DFT results

According to DFT-PBEsol, a neutral vanadium-on-Br antisite defect (next to 3 V) in a sheet of CdV2Br6 (27 atoms/cell) (remark: not the ground state; doubtful) has an EA of 4.01 eV.

According to DFT-HSE06, a sheet of MgCd2Cl6 has an EA of 3.32 eV.

According to DFT-PBEsol, the (11-20) surface of MgCu2Se2 (R-3m) (15.7 Å film) has an EA of 4.35 eV.

According to DFT-r2SCAN, a V2Mg3O8(0001) slab (R-3m) (4.6 Å thick film) has an EA of 3.43 eV.

According to DFT-HSE06, a CaRbCl3(100) slab (P4/mbm) (7.4 Å thick film) has an EA of 1.58 eV.

According to DFT-HSE06, a TaN(110) slab (I4_1md) (5.1 Å thick film) has an EA of 2.52 eV.

At the HISS level, an ultrathin sheet of TeSe2 (C2) (1 ML) shows an EA of 3.38 eV.

According to r2SCAN+rVV10, a PbCsAs(010) slab (R3m) (15.3 Å thick film) has an EA of 2.42 eV.

At the DFT (LDA) level, a Zn2Hg2CdTe5(100) slab (I-4m2) (4.5 Å thick film) shows an EA of 3.42 eV.

According to DFT-r2SCAN, an AgNaF2(100) slab (C2/m) (8.2 Å thick film) has an EA of 3.56 eV.

According to N12, the (11-20) surface of InAlSbAs (P3m1) (8.6 Å film) has an EA of 3.61 eV.

According to DFT-PBEsol, a LuCsTe2(11-20) slab (P6_3/mmc) (6.6 Å thick film) has an EA of 2.81 eV.

At the DFT-PBEsol level, a Ga3N2P(10-10) slab (P31m) (10.2 Å thick film) shows an EA of 4.36 eV.

According to DFT-HSE06, a Si-III(110) slab (4.7 Å slab, dangling bonds saturated with H) has an EA of 2.68 eV.

According to r2SCAN+rVV10, an orthorhombic InAgSe2(100) slab (3.7 Å thick film) has an EA of 3.67 eV.

At the optB88-vdW level, a WZrMn2O8(010) slab (Cmmm) (10.5 Å thick film) (remark: not the ground state) shows an EA of 5.88 eV.